PBEsol gives CoFe3Ni2Pt2 in Pmmm, orthorhombic a lattice constant a of 3.654 Å, a lattice constant b of 3.672 Å, a lattice constant c of 7.169 Å, a density of 12.67 g/cm³, a mean distance to the nearest neighbour of 2.551 Å and a shortest distance from Fe to its first shell of neighbours of 2.539 Å.

PBEsol predicts that AgCu3In in P-1, triclinic has a lattice constant a of 4.827 Å, a lattice constant b of 4.949 Å, a lattice constant c of 6.730 Å, a density of 9.452 g/cm³ and a mean distance to the nearest neighbour of 2.551 Å.